First-principles data

r2SCAN meta-GGA run on ZrAlB4 [No. 191] finished: zirconium 4d density of states at the Fermi energy per eV per zirconium atom = 0.56, aluminum 3p density of states at the Fermi energy per eV per aluminum atom = 0.033, boron 2p density of states at the Fermi energy per eV per boron atom = 0.089
r2SCAN meta-GGA run on Sr2Pt5Ge3 [No. 72] finished: plasma frequency = 3.18 eV, root mean square (RMS) electron velocity on the Fermi surface = 4.45 ×10⁵ m/s, bulk resistivity × electron mean free path = 23.3 ×10⁻¹⁶ Ω m², ħω_p,min = 2.05 eV, max. plasma freq. = 4.36 eV, ρλ product along the best axis = 13.5 ×10⁻¹⁶ Ω m²
r2SCAN meta-GGA run on CrN [Immm] finished: mean Cr spin magnetic moment including the spin polarization it induces = 2.67 Bohr magnetons
r2SCAN meta-GGA run on La3Mg2Al7 [No. 166] finished: Al–Al nearest-neighbor distance = 2.81 Å, nearest-neighbour Mg–Al distance = 2.85 Å, nearest-neighbour La–Al distance = 3.27 Å, nearest-neighbour La–Mg distance = 3.33 Å